Simulation summary

In2Te5(I) [Cc, No. 9]
functional: DFT (LDA)
remark: doubtful: it includes the strain energy of another functional's geometry
formation energy per atom: -0.17 eV per atom
expt.: In2Te5 (phase not stated): formation enthalpy = -175.3 kJ/mol, or -0.2596 eV/atom (298.15 K)